Calculated properties

r2SCAN+rVV10 with HSE06 band edges gives the cubic BaF₂(111)/rhombohedral Al₄C₃(0001) heterointerface a valence offset (film less substrate) of -5.64 eV and a conduction offset (film less substrate) of 1.06 eV.
r2SCAN+rVV10 predicts that cubic BP(110) covered by cubic GaP(110) has a work of separation of 1.83 J/m², a shortest distance across of 1.94 Å and an interface dipole of -0.712 eV.
r2SCAN+rVV10 gives GaSe(0001) (P6₃/mmc) covered by cubic Si(111) a shortest distance across of 3.31 Å.
r2SCAN+rVV10 with HSE06 band edges gives the trigonal La₂O₃(01-11)/rhombohedral RbHoS₂(11-20) heterointerface, fit 2 (remark: 4f levels left out) a valence offset (film less substrate) of -1.29 eV and a conduction offset (film less substrate) of 0.833 eV.